Calculated properties

Task: estimate the r²SCAN result for a Ga atom (neighbours O at 1.81, 1.81 and 1.89 Å; nearest metal Ga at 2.94 Å; 1.81 Å from the defect) with the most spin in its sphere at an O vacancy (charge +1; the missing O was bonded to 1 In and 2 Ga; nearest metals In at 1.8 Å, Ga at 1.8 Å, Ga at 2.8 Å, Ga at 3.2 Å and Zn at 3.6 Å) in amorphous InGaZnO4 of low density (4.75 g/cm³) (remark: a learned potential made the glass; this form is never the stable one in HSE06).
Answer: atomic s spin population ρ$_s$ in the PAW sphere 0.064 electrons, spin-up minus spin-down p occupancy of the atom's PAW sphere 0.087 electrons and local d spin magnetization in the PAW sphere 0.011 electrons